TiC-gated stack of 1.8-nm-thick HfO$_{2}$ on 0.7-nm-thick SiO$_{2}$ containing 3 oxygen-plane N, 4 contact-plane Hf and 2 second-plane N
functional: DFT-PBEsol
work of separation: 8.41 J/m²

B-type CoSi$_{2}$ contact to 2.5 × 10²⁰ cm⁻³ doped Si with 1/3 monolayer of B in atomic plane 1
functional: DFT-PBE
work of separation: 2.65 J/m²

TiN/HfO$_{2}$ (1.8 nm)/SiO$_{2}$ (0.7 nm) stack with 1 Al and 2 Zr in the cap plane, 3 vacancies in the oxygen plane, 4 vacancies in the contact plane and 2 O in the second plane
functional: DFT-PBE
work of separation: 7.62 J/m²